* bare Cu(111), inhibitor layer of hexanethiol (bound by HexSH → C6H13S* + ½ H2), 1.48 nm² cell: r2SCAN+rVV10 (remark: this method missed its lab check on layers' densities and losses) reaction energy per added molecule (from 0 to 0.7 per nm²) -1.84 eV, reaction energy per added molecule (from 0.7 to 1.3 per nm²) -1.85 eV, reaction energy per added molecule (from 1.3 to 2 per nm²) -1.94 eV, reaction energy per added molecule (from 2 to 2.7 per nm²) -1.59 eV, reaction energy per added molecule (from 2.7 to 3.4 per nm²) -1.72 eV, reaction energy per added molecule (from 3.4 to 4 per nm²) -1.79 eV
* bare anatase TiO$_2$(101) slab, ordered monolayer of the amine C18H39N (R-NH2 → RNH2*, R = octadecyl): BEEF-vdW on rev-vdW-DF2 geometries (remark: not checked against measurements; a small difference, which magnifies errors) reaction energy per added molecule (on going from 2.58 to 3.45 per nm², negative if favourable) -1.9 eV, reaction energy per added molecule (on going from 3.45 to 5.17 per nm², negative if favourable) -1.6 eV
* a-Al$_2$O$_3$ (7.2 OH/nm²), inhibitor layer of benzenethiol (bound by PhSH + OH* → C6H5S* + H2O), slab cell with a surface area of 1.11 nm²: optB88-vdW//r2SCAN+rVV10 (remark: r2SCAN+rVV10 missed its lab check on layers' densities and losses; one patch of a glass that a learned potential made; the slab has a lower form) reaction energy per added molecule (from 0 to 0.9 per nm²) -0.30 eV, reaction energy per added molecule (from 0.9 to 1.8 per nm²) -0.16 eV
* bare Mo(110), inhibitor layer of chlorotrimethylsilane (bound by SiMe3Cl → SiC3H9* + Cl*), 1.54 nm² cell: r2SCAN+rVV10 (remark: this method missed its lab check on layers' densities and losses; its electronic state is in doubt) reaction energy per added molecule (from 0 to 0.7 per nm²) -2.66 eV, reaction energy per added molecule (from 0.7 to 1.3 per nm²) -2.74 eV, reaction energy per added molecule (from 1.3 to 2 per nm²) -2.56 eV, reaction energy per added molecule (from 2 to 2.6 per nm²) -1.13 eV